Calculated properties

With DFT (r2SCAN), we obtain for TaW (100) (space group Cmmm, no. 65) (6.4 Å film) a mean nearest-neighbour (NN) spacing of 2.645 Å, a vertical distance between the film's topmost and bottommost nuclei of 4.664 Å and a shortest interatomic distance of 2.635 Å.